1. SiO adsorbed on the Al/Co-terminated CoAl(110) surface: detailed balance with unit sticking on rev-vdW-DF2 (remark: this method missed its lab check on binding energies) base-10 logarithm of the desorption rate constant in s⁻¹ at 200 °C -12.5, base-10 logarithm of the desorption rate constant in s⁻¹ at 300 °C -7.5, base-10 logarithm of the desorption rate constant in s⁻¹ at 400 °C -4.0
2. adsorbed CF2CO on Ir(211): detailed balance with unit sticking on RPBE//rev-vdW-DF2 (remark: the same calculation in rev-vdW-DF2 missed its lab check on binding energies) base-10 logarithm of the desorption rate constant in s⁻¹ at 200 °C -2.9, base-10 logarithm of the desorption rate constant in s⁻¹ at 300 °C 0.9, base-10 logarithm of the desorption rate constant in s⁻¹ at 400 °C 3.6
3. SiF4 adsorbed on the (110) facet of Mo3Si with Si as the terminating layer: detailed balance with unit sticking on rev-vdW-DF2 (remark: this method missed its lab check on binding energies) base-10 logarithm of the desorption rate constant in s⁻¹ at 200 °C 13.1, base-10 logarithm of the desorption rate constant in s⁻¹ at 300 °C 13.2, base-10 logarithm of the desorption rate constant in s⁻¹ at 400 °C 13.4
4. MoOI2 adsorbed on Si-terminated t-MoSi2(112): detailed balance with unit sticking on RPBE//rev-vdW-DF2 (remark: the same calculation in rev-vdW-DF2 missed its lab check on binding energies; some starts fell apart, so it may be short-lived) base-10 logarithm of the desorption rate constant in s⁻¹ at 200 °C -11.3, base-10 logarithm of the desorption rate constant in s⁻¹ at 300 °C -6.0, base-10 logarithm of the desorption rate constant in s⁻¹ at 400 °C -2.3